Compound, Symmetry, System, Method, Remark, Result
HfTiIr₂Co₂Ga₂, P4̄m2, on the lattice of HfMnIr2Co2Ga2, HSE06, -, magnetic moment 0.25 μB/atom
C₁₂H₄N₂S₂, P1̄, -, HISS, -, computed direct band gap 1.201 eV
Ca₂Au₃As₄, P4mm, -, r²SCAN, -, mean density of states in a window of roughly ±0.2 eV centred on E_F 0.416 states/eV per atom
Mn₂Co₂Al₇, C2/m, +2% biaxial strain in the (001) plane, PBEsol, doubtful: this method may have relaxed the cell to another structure than the given one, magnetic moment 0.05 μB/atom